HfGeSi2O8 (space group Pmmm) / PBE0@PBE / calculated band gap 4.23 eV
Pb$_4$Se$_3$Te (100) surface (space group C2/m), 7.1 Å film / PBEsol / mean distance to the nearest neighbour 2.859 Å / distance between the film's outermost nuclei 6.605 Å / shortest distance between two atoms 2.692 Å